Computed values

Within DD-r2SCANH+SOC, tetragonal Zr2Pt2GaBi (space group I-42d) (biaxially strained by -1% in the (110) plane) is found to have a computed band-gap energy of 1.1 eV.

Within MS2, tetragonal TaNbO (space group P4mm) (remark: doubtful: it includes the strain energy of another functional's geometry) is found to have a ΔEf of -1.1 eV/atom.